Computed values

Within DFT (PBEsol), a neutral Ni vacancy (site 1 of 4) in Zr2FeNi9 in P4/mmm (48-atom cell, from the pure elements) is found to have a defect formation enthalpy ΔH_f of 2.03 eV. A neutral N vacancy (site 1 of 5) in Ta3W2N5 in Amm2 (50-atom cell, from the pure elements) was studied in DFT (r2SCAN), where its defect formation enthalpy ΔH_f equals 2.32 eV.